DFT results

Crystal; Symmetry; System; Theory; Remark; Net magnetic moment [μB per atom]
CuCo₃Al₂; No. 123; using the TiCo₃Al₂ cell parameters; DFT-PBEsol; -; 0.19
CuSnO2; Imma; -; rVV10; not the ground state; 0.18